Q: What does harmonic transition-state theory on optB88-vdW//rev-vdW-DF2 give for the reaction SiH3SiH2SiH2* → SiH2SiH2* + SiH3* on Mo/Si-terminated tetragonal MoSi2(110) (remark: the same calculation in rev-vdW-DF2 missed its lab check on barriers; a bond is so stretched that an adsorbate may be little more than its pieces)?
A: The log₁₀ of the forward rate constant kf (s⁻¹) at 200 °C is 8.8, the log₁₀ of the forward rate constant kf (s⁻¹) at 300 °C is 9.5 and the log₁₀ of the forward rate constant kf (s⁻¹) at 400 °C is 10.0.

Task: estimate the harmonic transition-state theory on r2SCAN+rVV10//rev-vdW-DF2 result for cyclo[CCHCH2CHCHCHCHCH]* → cyclo[CCCH2CHCHCHCHCH]* + H* on Rh(100) (remark: the same calculation in rev-vdW-DF2 missed its lab check on barriers).
Answer: log₁₀ of the forward rate constant kf (s⁻¹) at 200 °C 9.3, log₁₀ of the forward rate constant kf (s⁻¹) at 300 °C 10.0, log₁₀ of the forward rate constant kf (s⁻¹) at 400 °C 10.4 and log10(k_rev/s⁻¹) at 300 °C, per site at unit coverages 6.9

Q: What does harmonic transition-state theory on rev-vdW-DF2 give for decomposition of adsorbed NH2NH to adsorbed NH2 and adsorbed NH on the Ir(100) surface (remark: this method missed its lab check on barriers)?
A: The log₁₀ of the forward rate constant kf (s⁻¹) at 200 °C is 10.3, the log₁₀ of the forward rate constant kf (s⁻¹) at 300 °C is 10.8, the log₁₀ of the forward rate constant kf (s⁻¹) at 400 °C is 11.2 and the log10(k_rev/s⁻¹) at 300 °C, per site at unit coverages is -3.8.

Q: What does harmonic transition-state theory on rev-vdW-DF2 give for Al(CH3)3F* → Al(CH3)2F* + CH3* on Al/Ru-terminated RuAl(110) (remark: this method missed its lab check on barriers; a bond is so stretched that an adsorbate may be little more than its pieces)?
A: The log₁₀ of the forward rate constant kf (s⁻¹) at 200 °C is 12.3, the log₁₀ of the forward rate constant kf (s⁻¹) at 300 °C is 12.4 and the log₁₀ of the forward rate constant kf (s⁻¹) at 400 °C is 12.6.

Task: estimate the harmonic transition-state theory on r2SCAN+rVV10//rev-vdW-DF2 result for the reaction Co(iPr-dad)2* → Co(CH3CH(CH3)NCHCNCH(CH3)CH3)(iPr-dad)* + H* on Si-terminated CoSi2(111) precovered with 0.7 iPr-dad per nm² (1.49 nm² cell, iPr-dad: 1,4-diisopropyl-1,4-diazabutadiene) (remark: the same calculation in rev-vdW-DF2 missed its lab check on clean surfaces' barriers; may be too fast, as any rise to the separated fragments isn't counted).
Answer: log₁₀ of the forward rate constant kf (s⁻¹) at 200 °C -1.1, log₁₀ of the forward rate constant kf (s⁻¹) at 300 °C 1.0 and log₁₀ of the forward rate constant kf (s⁻¹) at 400 °C 2.5

Task: estimate the harmonic transition-state theory on RPBE//rev-vdW-DF2 result for the reaction Ru(C6H6)(tmm)* → Ru(cyclo[CCHCHCHCHCH])(tmm)* + H* on Ru(0001) precovered with 10.1 O per nm² (1.59 nm² cell, tmm: trimethylenemethane) (remark: may be too fast, as any rise to the separated fragments isn't counted; the reactant is unbound in this method, so this means little).
Answer: log₁₀ of the forward rate constant kf (s⁻¹) at 200 °C 2.6, log₁₀ of the forward rate constant kf (s⁻¹) at 300 °C 4.4 and log₁₀ of the forward rate constant kf (s⁻¹) at 400 °C 5.8

Task: estimate the harmonic transition-state theory on rev-vdW-DF2 result for the Al(C2H5)I* → Al(C2H5)* + I* step on the (001) face of Al/Cu-terminated η2-CuAl, indexed with b < c < a (remark: this method missed its lab check on barriers; the saddle has no imaginary mode on a rigid slab).
Answer: log₁₀ of the forward rate constant kf (s⁻¹) at 200 °C 10.0, log₁₀ of the forward rate constant kf (s⁻¹) at 300 °C 10.4, log₁₀ of the forward rate constant kf (s⁻¹) at 400 °C 10.7 and log10(k_rev/s⁻¹) at 300 °C, per site at unit coverages 9.8

Task: estimate the harmonic transition-state theory on r2SCAN+rVV10//rev-vdW-DF2 result for the reaction Ni(CH2CHCH2)(Cp)* → Ni(CH2CHCH)(Cp)* + H* on Al/Ni-terminated NiAl(110) precovered with 22.4 Ni per nm² (slab cell with a surface area of 0.94 nm²) (remark: the same calculation in rev-vdW-DF2 missed its lab check on clean surfaces' barriers; the surface itself rearranges; may include the slab's own magnetism; the program warned about an electronic state; an adsorbate's ring lies on the surface, and has nearly left its metal; an adsorbed state may be short-lived; the layer rearranges into a higher form than its reference, and a lower one may exist; only an estimate, as no saddle converged; may be too fast, as any rise to the separated fragments isn't counted).
Answer: log₁₀ of the forward rate constant kf (s⁻¹) at 200 °C 10.1, log₁₀ of the forward rate constant kf (s⁻¹) at 300 °C 10.6 and log₁₀ of the forward rate constant kf (s⁻¹) at 400 °C 10.9

Task: estimate the harmonic transition-state theory on r2SCAN+rVV10//rev-vdW-DF2 result for the reaction CH3OH* → CH2OH* + H* on Mo(321) precovered with 2.4 (Cp) per nm² (1.67 nm² cell) (remark: the same calculation in rev-vdW-DF2 missed its lab check on clean surfaces' barriers; the layer has a lower arrangement that the search missed).
Answer: log₁₀ of the forward rate constant kf (s⁻¹) at 200 °C 5.6, log₁₀ of the forward rate constant kf (s⁻¹) at 300 °C 6.7, log₁₀ of the forward rate constant kf (s⁻¹) at 400 °C 7.5 and log10(k_rev/s⁻¹) at 300 °C, per site at unit coverages 2.5

Task: estimate the harmonic transition-state theory on r2SCAN+rVV10//rev-vdW-DF2 result for the reaction Ti(CH3)Cp2* → Ti(CH3)(Cp)* + (Cp)* on Si/Ti-terminated C54-TiSi2(131) (axes a < b < c) (remark: the same calculation in rev-vdW-DF2 missed its lab check on barriers; an adsorbate's ring lies on the surface, and has nearly left its metal).
Answer: log₁₀ of the forward rate constant kf (s⁻¹) at 200 °C 11.5, log₁₀ of the forward rate constant kf (s⁻¹) at 300 °C 11.7 and log₁₀ of the forward rate constant kf (s⁻¹) at 400 °C 11.9

Task: estimate the harmonic transition-state theory on RPBE//rev-vdW-DF2 result for the dissociation of adsorbed CH3CH2C into adsorbed CH3CHC and H on the Si/Ti-terminated Ti5Si3(0001) surface (remark: the program warned about an electronic state; the barrier may be too low, as DFT didn't follow the whole path).
Answer: log₁₀ of the forward rate constant kf (s⁻¹) at 200 °C 5.2, log₁₀ of the forward rate constant kf (s⁻¹) at 300 °C 6.6, log₁₀ of the forward rate constant kf (s⁻¹) at 400 °C 7.6 and log10(k_rev/s⁻¹) at 300 °C, per site at unit coverages 1.0

Task: estimate the harmonic transition-state theory on optB88-vdW//rev-vdW-DF2 result for H2* → 2 H* on Si-terminated Mo3Si(110) with 8.9 Cl atoms per nm² preadsorbed (slab cell with a surface area of 1.35 nm²) (remark: the same calculation in rev-vdW-DF2 missed its lab check on clean surfaces' barriers; the saddle has no imaginary mode on a rigid slab; the saddle is mainly another motion than the bond's breaking).
Answer: log₁₀ of the forward rate constant kf (s⁻¹) at 200 °C 3.2, log₁₀ of the forward rate constant kf (s⁻¹) at 300 °C 4.2, log₁₀ of the forward rate constant kf (s⁻¹) at 400 °C 4.9, log10(k_rev/s⁻¹) at 300 °C, per site at unit coverages 5.7 and log10 of the reactive sticking probability at 300 °C, assuming no blocking by the layer -7.0

Task: estimate the harmonic transition-state theory on r2SCAN+rVV10//rev-vdW-DF2 result for the reaction Hf(NH2)I* → Hf(NH2)* + I* on Hf/N-terminated HfN(100) (remark: the same calculation in rev-vdW-DF2 missed its lab check on barriers; close to its periodic image, so may depend on the cell's size; no saddle was found on the path).
Answer: log₁₀ of the forward rate constant kf (s⁻¹) at 200 °C 4.9, log₁₀ of the forward rate constant kf (s⁻¹) at 300 °C 6.4, log₁₀ of the forward rate constant kf (s⁻¹) at 400 °C 7.5 and log10(k_rev/s⁻¹) at 300 °C, per site at unit coverages 12.9

Q: What does harmonic transition-state theory on optB88-vdW//rev-vdW-DF2 give for the Langmuir–Hinshelwood step WCl5* + Si(CH3)3* → WCl4* + SiCl(CH3)3* on W(110) (remark: the same calculation in rev-vdW-DF2 missed its lab check on barriers; only an estimate, as no saddle converged)?
A: The base-10 logarithm of the per-site forward rate constant in s⁻¹ at 200 °C and unit coverages is -8.4, the base-10 logarithm of the per-site forward rate constant in s⁻¹ at 300 °C and unit coverages is -4.1, the base-10 logarithm of the per-site forward rate constant in s⁻¹ at 400 °C and unit coverages is -1.0 and the log10(k_rev/s⁻¹) at 300 °C, per site at unit coverages is -1.5.

Task: estimate the harmonic transition-state theory on rev-vdW-DF2 result for the reaction CoCp(CO)2* → CoCp(CO)* + CO* on Co/Si-terminated CoSi(100) precovered with 14.1 Si per nm² (slab cell with a surface area of 1.56 nm²) (remark: this method missed its lab check on clean surfaces' barriers; the surface itself rearranges; only an estimate, as no saddle converged; may be too fast, as any rise to the separated fragments isn't counted).
Answer: log₁₀ of the forward rate constant kf (s⁻¹) at 200 °C 10.8, log₁₀ of the forward rate constant kf (s⁻¹) at 300 °C 11.1, log₁₀ of the forward rate constant kf (s⁻¹) at 400 °C 11.3 and log10 of the probability of reaction per surface impingement from the gas at 300 °C 0.0

Q: What does harmonic transition-state theory on RPBE//rev-vdW-DF2 give for the reaction CHC* → CH* + C* on Ru/Si-terminated CsCl-type RuSi(110) precovered with 14.4 Si per nm² (slab cell with a surface area of 0.97 nm²) (remark: an adsorbed state may be short-lived; the surface itself rearranges)?
A: The log₁₀ of the forward rate constant kf (s⁻¹) at 200 °C is -4.7, the log₁₀ of the forward rate constant kf (s⁻¹) at 300 °C is -1.5 and the log₁₀ of the forward rate constant kf (s⁻¹) at 400 °C is 0.7.